We ran HSE06@PBE on ordered Mg<sub>0.5</sub>Zn<sub>0.5</sub>O (010) [Pmc2<sub>1</sub>] (22.4-Å-thick slab) and found that its ionisation energy is 6.51 eV.